With DFT-r2SCAN, we obtain for the iridium–vacancy pair moving on the titanium sublattice in Ti₂CN (I4₁/amd) (an ordered alloy) a QTAIM (Bader) net atomic charge of Ir at the saddle point of 0.44 e, a magnetic moment of Ir at the transition state of 0 Bohr magnetons, a saddle-point relaxation volume of 7.1 Å³, a nearest iridium-carbon distance at the transition state of 1.98 Å, a nearest iridium-nitrogen distance at the transition state of 2.11 Å and a nearest iridium-titanium distance at the transition state of 2.53 Å.
Calculations on vacancy-mediated iridium diffusion in zirconium disilicide (ZrSi₂) (Cmcm) (on Zr's site, paired with a vacancy of Zr, axes c < a < b) with DFT-r2SCAN yield a net atomic charge of Ir from Bader analysis, lowest-energy state of -2.89 e, a magnetic moment of Ir in the lowest-energy state of 0 Bohr magnetons, a ground-state relaxation volume of 2.4 Å³, a shortest Ir-Si distance in the lowest-energy state of 2.28 Å and a shortest Ir-Zr distance in the lowest-energy state of 2.89 Å.